Simulation summary

With HSE, we obtain for the point defect Cd_Si in diamond cubic Si (#227) (total magnetic moment 3 μB for q = +1 and 2 μB for q = 0) (remark: the spin is unsure; such values missed their lab check) a relaxation energy (charge +1, from the geometry of charge 0) of 0.12 eV, a Huang Rhys factor (charge +1, from the geometry of charge 0) of 5.6, an effective phonon energy (charge +1, along the +1/0 configuration coordinate) of 22 meV, a relaxation energy (charge 0, from the geometry of charge +1) of 0.13 eV, a Huang Rhys factor (charge 0, from the geometry of charge +1) of 5.5 and an effective phonon energy (charge 0, along the +1/0 configuration coordinate) of 23 meV.

Calculations on a nearest-neighbor O_N–H_i pair in hexagonal GaN (μ_tot(q = +2) = 0 μB, μ_tot(q = +1) = 1 μB, q = +2 in a metastable atomic configuration) with DD-r2SCAN (remark: one charge is never the lowest (negative U); the pair isn't bound at some charges; from an extrapolated curve; such values missed their lab check) yield a relaxation energy (charge +1, from the geometry of charge +2) of 1.04 eV and a Huang Rhys factor (charge +1, from the geometry of charge +2) of 36.

Calculations on a nearest-neighbor Zr_Si–H_i pair in quartz (SiO2) (#154) (μ_tot(q = 0) = 1 μB, μ_tot(q = -1) = 0 μB, q = 0 in a metastable atomic configuration) with HISS (remark: one charge is never the lowest (negative U); such values missed their lab check) yield a relaxation energy (charge 0, from the geometry of charge -1) of 2.38 eV and a relaxation energy (charge -1, from the geometry of charge 0) of 3.28 eV.

Calculations on the point defect Al_i in α-Al2O3 (#167) (μ_tot(q = 0) = 1 μB, μ_tot(q = -1) = 0 μB, q = -1 in a metastable atomic configuration) with HISS (remark: such values missed their lab check) yield a relaxation energy (charge 0, from the geometry of charge -1) of 1.74 eV, a Huang Rhys factor (charge 0, from the geometry of charge -1) of 31, an effective phonon energy (charge 0, along the 0/-1 configuration coordinate) of 49 meV, a relaxation energy (charge -1, from the geometry of charge 0) of 1.79 eV, a Huang Rhys factor (charge -1, from the geometry of charge 0) of 30 and an effective phonon energy (charge -1, along the 0/-1 configuration coordinate) of 54 meV.

With HSE, we obtain for a nearest-neighbor V_Si–F_i pair in 4H-SiC (#186) (at the h site of Si, total magnetic moment 1 μ_B for q = 0 and 2 μ_B for q = -1) (remark: the spin is unsure; may be a broken-symmetry spin state; such values missed their lab check) a relaxation energy (charge 0, from the geometry of charge -1) of 0.35 eV, a Huang Rhys factor (charge 0, from the geometry of charge -1) of 6.7, an effective phonon energy (charge 0, along the 0/-1 configuration coordinate) of 43 meV, a relaxation energy (charge -1, from the geometry of charge 0) of 0.25 eV, a Huang Rhys factor (charge -1, from the geometry of charge 0) of 5.3 and an effective phonon energy (charge -1, along the 0/-1 configuration coordinate) of 36 meV.

Calculations on a nearest-neighbor In_Hf–Nb_Hf pair in monoclinic HfO2 (#14) (μ_tot(q = -1) = 1 μB, μ_tot(q = -2) = 2 μB, q = -1 in a metastable atomic configuration) with HISS (remark: the pair isn't bound at some charges; such values missed their lab check) yield a relaxation energy (charge -1, from the geometry of charge -2) of 1.01 eV, a Huang Rhys factor (charge -1, from the geometry of charge -2) of 17, an effective phonon energy (charge -1, along the -1/-2 configuration coordinate) of 55 meV, a relaxation energy (charge -2, from the geometry of charge -1) of 0.99 eV, a Huang Rhys factor (charge -2, from the geometry of charge -1) of 17 and an effective phonon energy (charge -2, along the -1/-2 configuration coordinate) of 52 meV.